Simulation summary

| formula | space group | system | expt. | theory | formation energy [eV/atom] |
|---|---|---|---|---|---|
| Mg8Zn7SnSi16As32 | I-4 | - | - | r2SCANh | -0.3 |
| WGe2 | I4/mmm | - | - | r2SCAN | 0.1 |
| Rb2Na16Ba | R3m | - | - | r2SCAN+rVV10 | 0.0 |
| LuAsO4 | I41/amd | - | - | HSE06 | -2.5 |
| LaRh2Al2 | P4/nmm | - | - | r2SCAN | -0.9 |
| K2Na5 | R-3m | - | - | r2SCAN | 0.0 |
| SrTa2Ir2 | I4/mmm | - | - | r2SCAN | -0.5 |
| InAsTe3 | Cmc21 | - | - | rev-vdW-DF2 | -0.1 |
| Ta3Sn | Fm-3m | - | - | r2SCAN | 0.1 |
| WRh | Pmma | - | - | r2SCAN | -0.1 |
| Zr9O2N4 | P-3c1 | - | - | PBEsol | -1.8 |
| thenardite (Na2SO4) | Fddd | ISPIN = 1 | Na2SO4 (Fddd): formation enthalpy -1387.1 kJ/mol, or -2.0537 eV/atom (298.15 K) | r2SCAN+U | -2.1 |
| Fe2Al5 | C2/m | - | Fe2Al5 (Cmcm): formation enthalpy -178 kJ/mol (298 K, reaction of elemental powders, possibly incomplete, DSC reaction synthesis) | r2SCAN | -0.2 |
| Ag7Cd | Fm-3m | - | - | r2SCAN | 0.0 |
| CuGaOS | P4/nmm | - | - | r2SCAN | -1.0 |
| YCrTeO6 | P-31c | - | - | HSE06 | -2.2 |